Simulation summary

hydroxylated monoclinic (1̄11) HfO₂ with surface densities of 2.3 × 10¹⁴ cm⁻² terminal OH, 2.3 × 10¹⁴ cm⁻² bridging OH and 2.3 × 10¹⁴ cm⁻² H₂O, surface O atom (bonded to Hf, and to Si of the adsorbate; accepting an H bond from O; 0.3 Å below the adsorbate-free surface's top heavy atom) beside the adsorbed product of the step O-H* + SiH(NMe2)3 → O-SiH(NMe2)2* + HNMe2, 0.76 nm⁻² coverage by r2SCAN ΔSCF on r2SCAN+rVV10 geometries (remark: its lab check passed, but had no case like this; the product may have lower forms) → O 1s core-level binding energy (CLBE, from the surface's pre-adsorption vacuum level, aligned to one measured peak) 535.47 eV, O 1s core-level shift with respect to the substrate line 0.73 eV, initial-state O 1s chemical shift referenced to the substrate signal 0.12 eV, final-state (screening) contribution to the O 1s binding energy shift from the substrate line 0.61 eV
a-InGaZnO (In:Ga:Zn = 2:1:3), In atom (bonded to 6 O; to 5 O without the defect; 3.90 Å from the defect) at an O vacancy (charge +2; the missing O was bonded to 3 In and 1 Zn; nearest metals In at 2.3 Å, In at 2.3 Å, In at 2.4 Å, Zn at 2.8 Å and Zn at 3.3 Å) by r²SCAN (remark: such values missed their lab check, which had only other elements; a learned potential made the glass) → ¹¹⁵In quadrupolar coupling constant C_Q -201 MHz, electric-field-gradient (EFG) asymmetry η 0.84
single Ti adatom on monolayer h-BN under 3% of biaxial tension by transition-state theory on rev-vdW-DF2 with r2SCAN+rVV10's prefactor (remark: the same calculation in r2SCAN+rVV10 missed its lab check on barriers; a closer site of lower spin may have been missed) → hopping rate per path in the easiest direction at 25 °C 8.1e+08 s⁻¹, hopping rate per path in the easiest direction at 100 °C 4.7e+09 s⁻¹, hopping rate per path in the easiest direction at 250 °C 3.5e+10 s⁻¹, hopping rate per path in the easiest direction at 400 °C 1.1e+11 s⁻¹
Li/Sc co-doped rocksalt ZnO with 8.33% Li and 8.33% Sc on the cation sites, relaxed lattice parameters and positions (zero stress), one Zn₄₀Li₄Sc₄O₄₈ SQS, no configurational averaging by GGA-PBEsol (remark: not checked against measurements) → cell length a 4.270 Å
near-interfacial C_i defect in the SiO₂-on-4H-SiC(11̄00) structure, 2.4 Å into the 4H-SiC from interface 1, bonded to 1 C + 2 Si at charge +2, bonded to 1 C + 3 Si at charge -2, Fermi level at the VBM of 4H-SiC, against graphite by HSE (remark: one site in one model; its depth differs with its charge; not checked against measurements) → formation energy of the +2 charge state 3.69 eV, formation energy of the +1 charge state 4.50 eV, formation energy of the -1 charge state 8.38 eV, formation energy of the -2 charge state 11.27 eV
bare NiSi(010), in the setting Pnma, whose b is the shortest axis, recoil ejection of Si from the surface, kick along the outward normal to the Si atom, which has 4 Si-Ni and 1 Si-Si bonds to the surface and lies 0.01 Å below the highest atom, 1.13 nm² cell at 0 K by r²SCAN (remark: not checked against measurements) → energy cost of removing a neutral silicon atom with all atomic positions fixed 6.17 eV
Ge(100)-(2×1) surface made up of H–Ge–Ge–SH dimers with all SH groups on one side of the row, band of the symmetric N-C stretch of CH3 bonded to N (3 modes per cell) at the reacting site after the step S-H* + Hf(NMe2)4 → S-Hf(NMe2)3* + HNMe2, cell covering 1.3 square nanometres by GGA-PBEsol (remark: not checked against measurements; the product may have lower forms) → IR intensity per cell with the field normal to the surface 27 km/mol
the reaction Al(CH3CH(CH2)CH3)Cl* → AlCl* + CH3CH(CH2)CH3* on Al-terminated Ni2Al3(10-11) by harmonic transition-state theory on rev-vdW-DF2 (remark: this method missed its lab check on barriers; the barrier may be too low, as DFT didn't follow the whole path) → log10(k_f/s⁻¹) at 200 °C 8.0, log10(k_f/s⁻¹) at 300 °C 8.7, log10(k_f/s⁻¹) at 400 °C 9.3, base-10 logarithm of the per-site reverse rate constant in s⁻¹ at 300 °C and unit coverages 4.9
interstitial W in amorphous HfAl₂O₅, average of the lowest-energy sites of the cells by r²SCAN (remark: not checked against measurements; a learned potential made the glass) → (5+/4+) thermodynamic transition level above the valence band edge 1.56 eV, (4+/3+) thermodynamic transition level above the valence band edge 2.58 eV, (3+/2+) thermodynamic transition level above the valence band edge 2.99 eV, (2+/0) thermodynamic transition level above the valence band edge 3.19 eV
bare β-Si₃N₄ (0001) surface, C atom (bonded to 3 H and C; C-C 1.52 Å) of intact adsorbed GaEt3, 0.67 nm⁻² coverage by HSE06 ΔSCF on r2SCAN+rVV10 geometries (remark: its lab check passed, but had no case like this; the surface is metastable, as it has a lower form; partly dissociated, with a bond stretched by over 18%; at best metastable, as a reacted form is lower) → C 1s core-level binding energy (CLBE, from the surface's pre-adsorption vacuum level, aligned to one measured peak) 290.89 eV
hydroxylated anatase TiO₂(001) with 4.7 terminal OH/nm², reaction O-H* + O-TiBr3* → (O)2TiBr2* + HBr (later ligand exchange; following O-H* + TiBr4 → O-TiBr3* + HBr; the grafted Ti is bonded to one O and one OH of the surface), cell cross-section 1.28 nm² parallel to the surface by rev-vdW-DF2//r2SCAN+rVV10 (remark: not checked against measurements) → reaction energy with products at infinite separation 0.35 eV, reaction energy to the adsorbed products, before desorption 0.12 eV, desorption energy of the gas-phase product 0.23 eV
AlN (wurtzite), Mg content 16.7% and Si content 16.7% of cation sites, film orientation (0001), biaxial strain -1%, one Al₃₂Mg₈Si₈N₄₈ SQS, switching path: uniform, via layered hexagonal by r²SCAN (remark: the same calculation in r2SCAN+rVV10 missed its lab check; real films switch at far lower fields) → intrinsic E_c from the steepest slope of the path (forward) 42.3 MV/cm, intrinsic coercive field from the maximum slope of the switching path, backward 42.6 MV/cm
Cu(Me-amd)(g) + H(g) → Cu(CH₃NC(CH₂)NCH₃)(g) + H₂(g), Me-amd: N,N'-dimethylacetamidinate by transition-state theory with Eckart tunneling on CCSD(T)//ωB97X-D3(BJ) (remark: not checked against measurements; its basis overbinds saddles with such heavy atoms, so the barrier is probably too low) → base-10 logarithm of the limiting high-pressure rate constant k_∞ in cm³ molecule⁻¹ s⁻¹ at 100 °C -15.3, base-10 logarithm of the limiting high-pressure rate constant k_∞ in cm³ molecule⁻¹ s⁻¹ at 200 °C -14.5, base-10 logarithm of the limiting high-pressure rate constant k_∞ in cm³ molecule⁻¹ s⁻¹ at 300 °C -13.8, base-10 logarithm of the limiting high-pressure rate constant k_∞ in cm³ molecule⁻¹ s⁻¹ at 400 °C -13.4
bare hexagonal La₂O₃(0001), etch step CHF3(g) → CHF2 (on 1 La and 1 O) + F (on 3 La), with the surface's La-O formed (CHF3 breaking its C-F bond), computational cell spanning 1.20 nm² in the surface plane by r2SCAN+rVV10 (remark: charges from the smooth valence density) → total Bader charge of the gas-derived atoms at the transition state -0.29 e, q_Bader summed over the atoms from the gas (adsorbed product state) -0.30 e
HfZrO4 (space group Pc), La on Zr's site next to Si on Hf's site, polar orthorhombic phase, Hf and Zr in alternate (001) planes, charge -1, C1 symmetry, local vibrational mode: the 3rd highest of 3 by r²SCAN (remark: its lab check passed, but had no case like this; may lie within the host's longitudinal optical band) → harmonic vibrational frequency shift on substituting ³⁰Si for the defect's ²⁸Si -3.7 cm-1
polar orthorhombic (Pca21) ZrO₂ with Mg on 6.25% of the cation sites and compensating vacancies on 3.12% of the O sites, in-plane lattice fixed to the polar phase's (001) plane at -2% biaxial strain, most stable orientation of this phase, one Zr₃₀Mg₂O₆₂ special quasirandom structure by GGA-PBEsol (remark: not checked against measurements) → relative phase energy with the monoclinic film taken as zero 16.9 meV per formula unit
gaseous Ge(OH)(iPr-amd), name: (N,N'-diisopropylacetamidinato)(hydroxo)germanium by ωB97M-V without VV10//ωB97X-D3(BJ) (remark: not checked against measurements) → static isotropic electronic polarizability α_iso 22.6 Å³
CH₃CH₂I(ads) → C₂H₅(ads) + I(ads) on Rh(111) at an I precoverage of 5.0 nm⁻², 1.01 nm² of surface per periodic cell by optB88-vdW//rev-vdW-DF2 (remark: not checked against measurements) → ΔE_rxn (species adsorbed separately) -0.35 eV
parallel bilayer of GaSe-type AlSe on GaSe in AbbA BccB stacking, bottom-up stacking notation, uppercase anions, strained into a commensurate 1×1 cell by rev-vdW-DF2 with spin-orbit coupling (remark: not checked against measurements) → valence band edge vs. the vacuum level above the top surface (at 0.14 of the way along Γ→K) -5.684 eV, contribution of layer 1 from the bottom to the valence band maximum 61 %, contribution of layer 2 from the bottom to the valence band maximum 39 %, vacuum-aligned CBM at M (top-side vacuum reference) -4.104 eV, fraction of the CBM probability density in layer 1 from the bottom 29 %, fraction of the CBM probability density in layer 2 from the bottom 71 %
amorphous InGaO_x (In/Ga = 1/5), O atom (bonded to 3 Ga at 1.87 to 1.99 Å), no defects, quench #4 by HSE06 on r2SCAN geometries (remark: such values missed their lab check; a learned potential made the glass) → ¹⁷O quadrupole coupling constant (C_Q) 3.45 MHz
amorphous In-Ga oxide (In:Ga = 2:1), In atom (bonded to 4 O at 2.05 to 2.08 Å), defect-free, quenched sample 6 by r²SCAN (remark: such values missed their lab check, which had only other elements; a learned potential made the glass) → ¹¹⁵In quadrupolar coupling constant C_Q 155 MHz, electric-field-gradient (EFG) asymmetry η 0.81
bare Si(100)-p(2×2) surface with asymmetric dimers, one impact of a neutral 25 eV Xe atom, normally incident on a substrate at 0 K, aimed 0.1 Å off the outermost silicon atom, along a line 0.10 Å from top-layer silicon and 1.82 Å from silicon 1.4 Å beneath the top by PBEsol molecular dynamics (remark: not checked against measurements; one trajectory, not a mean) → largest depth attained by Xe along the inward normal from the uppermost host atom (negative above it) 2.24 Å, peak recoil energy among slab atoms 10.11 eV
GaN (space group P63mc), Ga vacancy at the perfect basal screw dislocation, Burgers vector 1/3⟨11-20⟩, line along ⟨11-20⟩, core structure: shuffle set, in the middle of a six-membered ring, one defect per 12.7 Å of line by r²SCAN (remark: not checked against measurements) → 0/-1 charge-state transition energy in the bulk crystal, away from the dislocation, referenced to the bulk valence band edge 0.98 eV, -1/-2 charge-state transition energy in the bulk crystal, away from the dislocation, referenced to the bulk valence band edge 1.36 eV, -2/-3 charge-state transition energy in the bulk crystal, away from the dislocation, referenced to the bulk valence band edge 1.74 eV
wurtzite aluminum nitride, defect pair of carbon incorporated on the nitrogen sublattice and carbon incorporated on the nitrogen sublattice, charge 0, atom: Al with 2 N at 1.85 Å and 2 C at 1.94 to 1.97 Å, 1.9 Å from the defect by HSE06 ΔSCF on r2SCAN geometries (remark: such values missed their lab check, which had only other elements) → Al 2p core-level shift relative to the perfect crystal -0.47 eV
4H-silicon carbide, defect pair of scandium incorporated on the silicon sublattice and an oxygen interstitial, 4H polytype, charge 0, spin 1/2, on the quasi-cubic site of Si, about Cs symmetry, nucleus: C with 4 Si at 1.88 to 1.89 Å, 2.87 Å from the atom with the most spin, mean of 2 alike by r2SCAN on HSE06 geometries (remark: in a test radical the isotropic part was over 25% off the all-electron value) → isotropic ¹³C hyperfine coupling constant 23.1 MHz, ¹³C anisotropic hyperfine parameter b (A∥ = a + 2b) 4.92 MHz
rock-salt lead selenide, carbon interstitial by r2SCAN+rVV10 → net atomic charge of C from Bader analysis, defect charge state +4 -0.50 e, net atomic charge of C from Bader analysis, defect charge state +2 -0.61 e, net atomic charge of C from Bader analysis, defect charge state +1 -0.82 e, net atomic charge of C from Bader analysis, defect charge state -1 -1.01 e
Cu₂O (cuprous oxide) (space group Pn3̄m), rhenium incorporated on the copper sublattice by r²SCAN → net atomic charge of Re from Bader analysis, defect charge state +1 0.78 e, net atomic charge of Re from Bader analysis, defect charge state 0 0.55 e, net atomic charge of Re from Bader analysis, defect charge state -1 0.51 e
Ir (iridium) (space group Fm3̄m), brittle cleavage along a (111) sheet of As solutes occupying Ir lattice sites, 1 As per 4 primitive in-plane unit cells (planar density 3.91 × 10¹⁴ cm⁻²), electrically neutral cell, fracture plane between layers initially 2.22 Å apart by RPBE on rescaled r2SCAN geometries (remark: the same calculation in r2SCAN missed its lab check) → change in relaxed ideal work of fracture per As atom (energy at the new surface minus that in the bulk, negative if embrittling) -1.63 eV, relaxed (W_sep − W_sep,pure)/W_sep,pure -24.0 %
gas-phase dissociative electron attachment e⁻ + Zr(OMe)4(OMe2) → Zr(OMe)3(OMe2) + OCH3⁻ by B2GP-PLYP-D3(BJ)//ωB97X-D3(BJ) (remark: not checked against measurements) → minimum energy thermochemically required for the reaction at 0 K 3.43 eV
InAs (indium arsenide) (space group F4̄3m), tensile axis ∥ [221], all other σ_ij = 0 by r²SCAN → energy relative to the unstrained structure at 15% tensile strain 135.6 meV/atom, energy relative to the unstrained structure at 17.5% tensile strain 174.7 meV/atom, energy relative to the unstrained structure at 20% tensile strain 215.0 meV/atom, energy relative to the unstrained structure at 22.5% tensile strain 255.1 meV/atom, energy relative to the unstrained structure at 25% tensile strain 292.2 meV/atom
Si₀.₅Ge₀.₅(100) with Si–OH and Ge–H on every dimer, alternating between the two sides of the row, etch step (*Ge)2(*GeH)Si(OH) + H2O(g) → (*Ge)(*GeH)Si(OH)2 + *GeH (H2O breaking the Si-Ge back bond), fourfold-coordinated Si, initially 1.66 Å from O and 2.38/2.39/2.46 Å from its Ge neighbors, 2.39 Å bond dissociates, 1.22 nm² simulation cell by r2SCAN+rVV10 (remark: not checked against measurements; one random arrangement of the alloy) → energy of adsorption before reaction (negative = favourable) -0.66 eV, reaction energy ΔE_r (product relative to isolated reactants) -0.49 eV, energy of reaction from isolated reactants to product at the most favorable site sampled -0.55 eV
amorphous Ga₂O₃, O atom (bonded to 3 Ga; 3.50 Å from the defect) at interstitial H (charge -1; as a hydroxyl; nearest metals Ga at 2.5 Å, Ga at 2.6 Å, Ga at 3.1 Å, Ga at 3.1 Å and Ga at 3.2 Å) by HSE06 on r2SCAN geometries (remark: such values missed their lab check; a learned potential made the glass; metals trap two of the electrons; includes a lasting rearrangement of the glass) → ¹⁷O quadrupole coupling constant (C_Q) 5.48 MHz